Computed values

crystal & symmetry & method & average distance between Mo and its 8 nearest neighbours [Å] \\
\hline
molybdenum ditelluride & P2$_{1}$/m, No. 11 & r2SCAN+D3(BJ) & 2.785 \\
TaMo$_{5}$W$_{3}$ & Imm2, No. 44 & DFT (r2SCAN) & 2.746 \\